Formula & Symmetry & System & Method & Remark & Result \\
\hline
bare (10-10) β-Si3N4 & - & surface N atom (bonded to 2 Si, and to Al of the adsorbate; level with the adsorbate-free surface's top heavy atom; one of 2 alike) beside reacted AlCl3 (split into AlCl (on N) and 2 × Cl (on Si)), coverage 0.76 × 10¹⁴ cm⁻² & r2SCAN on r2SCAN+rVV10 geometries & other products may be lower & Bader charge of N (ground state) -2.29 e; Bader charge of N (with the core hole, counting its charge) -1.70 e \\
wurtzite AlN & P63mc & B on Al's site next to Ge on Al's site, charge -1 & r²SCAN & - & Bader charge of N (one atom 1.2 Å from the defect's centre) -2.28 e; Bader charge of N (one atom 2.4 Å from the defect's centre) -2.31 e; Bader charge of Al (mean over 2 atoms 2.4 Å from the defect's centre) 2.41 e; Bader charge of N (mean over 2 atoms 2.8 Å from the defect's centre, the lower in value of 2 sorts there) -2.37 e; Bader charge of N (mean over 2 atoms 2.8 Å from the defect's centre, the higher in value of 2 sorts there) -2.19 e; Bader charge of Al (mean over 2 atoms 3.0 Å from the defect's centre) 2.41 e \\
hexagonal GaN & - & Al–Ge defect pair (AlGa–GeGa), charge +1, atom: N with 1 Ge at 1.89 Å, 1 Al at 1.94 Å and 2 Ga at 2.00 Å, 1.9 Å from the defect & r²SCAN & - & Bader charge of N (ground state) -1.78 e; change in the Bader charge of N (from the perfect crystal) -0.17 e \\
hexagonal BN & - & Mg–N defect pair (MgB–NB), at the measured lattice, charge +1, atom: N with 2 B at 1.37 to 1.39 Å and 1 Mg at 1.88 Å, 1.6 Å from the defect & r²SCAN & - & Bader charge of N (ground state) -2.20 e; change in the Bader charge of N (from the perfect crystal) 0.02 e \\
bare (100) face of TiN & - & surface N atom (bonded to 5 Ti, and to Zr of the adsorbate; 0.1 Å above the adsorbate-free surface's top heavy atom) beside the adsorbed product of the step Zr(NEtMe)4 → Zr(NEtMe)3* + NEtMe*, coverage 0.86 × 10¹⁴ cm⁻² & r2SCAN on r2SCAN+rVV10 geometries & the product may have lower forms & Bader charge of N (ground state) -1.91 e; Bader charge of N (with the core hole, counting its charge) -1.58 e \\
monoclinic HfO2(010) sandwiched between TiN(001) electrodes with an excess of 7.5 O atoms/nm² & - & N atom (bonded to 5 Ti at 2.01 to 2.20 Å; 2.9 Å from the defect's centre; 2.5 Å into the electrode from the electrode's outer plane) at interstitial O (2.4 Å into the electrode from the electrode's outer plane) in a stack & r²SCAN & one small model of the interface; includes a wider rearrangement of the stack & Bader charge of N (ground state) -1.68 e \\
aminated m-HfO2(001) with 3.8 bridging NH2/nm² and 3.8 bridging OH/nm² & - & N atom (in F2N; bonded to 2 F, and to N of the surface) of reacted NF3 (split into F2N (on N) and F (on Hf)), coverage 0.95 × 10¹⁴ cm⁻² & r2SCAN on r2SCAN+rVV10 geometries & the surface is metastable, as it has a lower form; other products may be lower & Bader charge of N (ground state) 0.57 e \\
bare (110)-oriented molybdenum surface & - & N atom (bonded to 2 C and Si, and to Mo of the surface) of intact adsorbed SiH3(NEt2), coverage 0.89 × 10¹⁴ cm⁻² & r2SCAN on r2SCAN+rVV10 geometries & at best metastable, as a reacted form is lower & Bader charge of N (ground state) -1.45 e; Bader charge of N (with the core hole, counting its charge) -1.29 e; adsorbate's gain of Bader electrons with the core hole (which overstates the charge transfer) 0.62 \\
V2AlC & P63/mmc & N migration by the interstitial mechanism, at the highest saddle for diffusion in three dimensions, N next to 6 V, host C displaced off the lattice sites & r²SCAN & - & Bader charge of N -1.69 e; Bader volume of N 9.4 Å³ \\
excess nitrogen atom in a-Al60Ti40 & - & in one cell, at the highest saddle of the easiest endless path, with nearby atoms Al 1.90, Al 1.95, Ti 1.95, Ti 2.18 Å away & r²SCAN & a learned potential made the glass & Bader charge of N -2.07 e; rough partial volume of N 4.3 Å³; change in the cell's magnetic moment on adding N -1.49 μB; largest displacement of a host atom (one of Al) 0.62 Å \\
Ru(0001) surface with a 1/4 ML p(2×2) oxygen adlayer in hcp hollow sites & - & N atom (bonded to 2 C and Si) of intact adsorbed SiH3(NEt2), coverage 0.99 × 10¹⁴ cm⁻² & r2SCAN on r2SCAN+rVV10 geometries & at best metastable, as a reacted form is lower & Bader charge of N (ground state) -1.56 e \\
bare W(110) & - & N atom (in H3N2; bonded to 2 H and N, and to W of the surface) of the adsorbed product of the step N2H4 → NHNH2* + H* (N2H4 dissociates at a bond to H), coverage 0.88 per nm² & r2SCAN on r2SCAN+rVV10 geometries & the product may have lower forms & Bader charge of N (ground state) -0.89 e; Bader charge of N (with the core hole, counting its charge) -1.02 e; adsorbate's gain of Bader electrons with the core hole (which overstates the charge transfer) 0.59 \\
(0001) face of wurtzite-structure ZnO after hydroxylation, carrying 5.6 OH bridges per nm² & - & N atom (in C4H12GaN2; bonded to 2 C and Ga) of the adsorbed product of the step O-H* + Ga(NMe2)3 → O-Ga(NMe2)2* + HNMe2, coverage 0.92 × 10¹⁴ cm⁻² & r2SCAN on r2SCAN+rVV10 geometries & the slab has an unscreened polarization field; the product may have lower forms & Bader charge of N (ground state) -1.30 e; Bader charge of N (with the core hole, counting its charge) -1.20 e; adsorbate's gain of Bader electrons with the core hole (which overstates the charge transfer) 0.21 \\
ZrO2(-111) (monoclinic, hydroxylated, bridging OH at 4.5 nm⁻²) & - & N atom (in C6H18N3Ti; bonded to 2 C and Ti, and to Zr of the surface; one of 2 alike) of the adsorbed product of the step O-H* + Ti(NMe2)4 → O-Ti(NMe2)3* + HNMe2, coverage 0.75 × 10¹⁴ cm⁻² & r2SCAN on r2SCAN+rVV10 geometries & the product may have lower forms & Bader charge of N (ground state) -1.28 e; Bader charge of N (with the core hole, counting its charge) -1.21 e; adsorbate's gain of Bader electrons with the core hole (which overstates the charge transfer) 0.23; range of the initial-state N 1s shifts over the like atoms (highest less lowest) 0.12 eV \\
bare (111)-oriented aluminum surface & - & N atom (in C6H14N; bonded to 2 C, and to Al of the surface) of the adsorbed product of the step SiH3(NiPr2) → SiH3* + NiPr2*, coverage 0.91 × 10¹⁴ cm⁻² & r2SCAN on r2SCAN+rVV10 geometries & the product may have lower forms & Bader charge of N (ground state) -1.47 e; Bader charge of N (with the core hole, counting its charge) -1.30 e; adsorbate's gain of Bader electrons with the core hole (which overstates the charge transfer) 0.44 \\
bare (111)-oriented rhodium surface & - & N atom (in C4H10NSi; bonded to 2 C and Si) of reacted SiH3(NEt2) (split into C4H10NSi (on Rh) and 3 × H (on Rh)), coverage 1.01 × 10¹⁴ cm⁻² & r2SCAN on r2SCAN+rVV10 geometries & other products may be lower & Bader charge of N (ground state) -1.57 e; Bader charge of N (with the core hole, counting its charge) -1.35 e; adsorbate's gain of Bader electrons with the core hole (which overstates the charge transfer) 0.78 \\
unpassivated silicon (100) in the p(2×2) tilted-dimer structure & - & N atom (bonded to 2 H and C, and to Si of the surface) of intact adsorbed EtNH2, coverage 0.85 × 10¹⁴ cm⁻² & r2SCAN on r2SCAN+rVV10 geometries & - & Bader charge of N (ground state) -1.37 e; Bader charge of N (with the core hole, counting its charge) -1.52 e; adsorbate's gain of Bader electrons with the core hole (which overstates the charge transfer) 0.25 \\
β-Ga2O3 & C2/m & Hf on Ga's site next to N on O's site, charge 0, on the O site with 4 Ga at 1.87 to 2.07 Å and the Ga site with 6 O at 1.94 to 2.07 Å, atom: N with 3 Ga at 1.86 to 2.00 Å and 1 Hf at 2.10 Å, part of the defect & r²SCAN & - & Bader charge of N (ground state) -1.64 e \\
bare cubic TaN(100), distorted & - & N atom (bonded to 2 H and N, and to Ta of the surface; one of 2 alike) of intact adsorbed N2H4, coverage 0.65 per nm² & r2SCAN on r2SCAN+rVV10 geometries & the thin slab distorts; the surface is metastable, as it has a lower form & Bader charge of N (ground state) -0.85 e; Bader charge of N (with the core hole, counting its charge) -1.12 e; adsorbate's gain of Bader electrons with the core hole (which overstates the charge transfer) 0.92 \\
hydroxylated α-Al2O3(0001), with 15.3 bridging OH per nm² & - & N atom (in a molecule with no bond to the surface; bonded to 2 C and Hf; one of 4 alike) of intact adsorbed Hf(NEt2)4, coverage 0.73 per nm² & r2SCAN on r2SCAN+rVV10 geometries & - & Bader charge of N (ground state) -1.31 e; Bader charge of N (with the core hole, counting its charge) -1.20 e; adsorbate's gain of Bader electrons with the core hole (which overstates the charge transfer) 0.08; range of the initial-state N 1s shifts over the like atoms (highest less lowest) 0.26 eV \\
ordered Hf0.5Zr0.5O2 & Pc & La–N defect pair (LaZr–NO), polar orthorhombic phase, Hf and Zr in alternate (001) planes, charge 0, on the O site with 2 Zr at 2.04 to 2.16 Å and 1 Hf at 2.13 Å, atom: N with 1 O at 1.54 Å, 2 Zr at 2.12 to 2.82 Å, 1 Hf at 2.14 Å and 1 La at 2.44 Å, part of the defect & r²SCAN & - & Bader charge of N (ground state) -0.96 e \\